Computed values

According to DD-PBE0 on HSE06 geometries, Sc incorporated on the Zr sublattice adjacent to an O-site vacancy in monoclinic zirconium(IV) oxide (P2_1/c, no. 14) (charge +2, spin 1/2, on the O site with 3 Zr at a mean 2.09 Å, about C1 symmetry, nucleus: Zr with 7 O at 2.04 to 2.28 Å, 4.66 Å from the atom with the most spin) (remark: the isotropic part lacks core polarization) has a ⁹¹Zr dipolar hyperfine term T (A∥ = a_iso + 2T) of -1.26 MHz.
According to r2SCAN on HSE06 geometries, La incorporated on the Hf sublattice adjacent to La incorporated on the Zr sublattice in hafnium zirconate (HfZrO4) (Pc, no. 7) (polar orthorhombic phase, Hf and Zr in alternate (001) planes, charge -1, spin 1/2, about C1 symmetry, nucleus: Zr with 7 O at 2.03 to 2.26 Å, 2.26 Å from the atom with the most spin) (remark: this charge is never the stable one; the defect's images may have set the spin's place; the isotropic part lacks core polarization; in a test radical the isotropic part was over 25% off the all-electron value) has a ⁹¹Zr dipolar hyperfine term T (A∥ = a_iso + 2T) of -0.51 MHz.